When W2MoO9 (Cmmm) is calculated with DFT (PBE), the d_max from O to its first coordination shell is 1.918 angstrom.

When TiRuIr2O8 (Cmm2) (-0.8% uniaxial strain along [010]) is calculated with DFT (PBE), the d_max from O to its first coordination shell is 2.035 angstrom and the average transverse strain is 0.152 %.

We ran DFT (PBEsol) on NbO₅Ta (C2/m) (at 1.5 GPa) and found that its d_max from O to its first coordination shell is 2.159 angstrom and its volumetric change is -0.679 %.

We ran DFT (PBE) on Ga₃GdO₆ (Cm) (+3.6% biaxial strain in the (001) plane) and found that its d_max from O to its first coordination shell is 2.335 angstrom and its strain along the (001) plane normal is -1.980 %.